r²SCAN+rVV10 gives amorphous Sb41Ge29Te30 (remark: a learned potential made the glass) a density of 5.864 g/cm³, a Young's modulus of 34.8 GPa, a mean coordination of 3.10, a mean bond length of 2.757 Å and a formation energy of 0.0926 eV/atom.